Calculated properties

compound & symmetry & system & functional & result \\
\hline
stannic oxide & I4$_1$/amd, #141 & in the unit cell of TiO$_2$ & DFT (PBEsol) & average distance from each atom to its closest neighbor 1.922 Å; average of the 6 shortest interatomic distances from the Sn site 1.956 Å \\
vanadium disulfide & P-3m1, #164 & in the unit cell of HfS$_2$ & PBE+D3(BJ) & average distance from each atom to its closest neighbor 2.445 Å; average of the 6 shortest interatomic distances from the V site 2.445 Å \\